* one N atom on free-standing graphene with a six-atom hole (one ring) whose 6 rim atoms are replaced by O: HSE06-D3(BJ) on r²SCAN+rVV10 geometries (remark: barely checked against measurements; bonds of the sheet break open; new bonds form within the sheet) adsorption energy referenced to ½ N2, at the deepest site 1.87 eV, energy relative to an adatom on the pristine sheet, at its deepest site -2.59 eV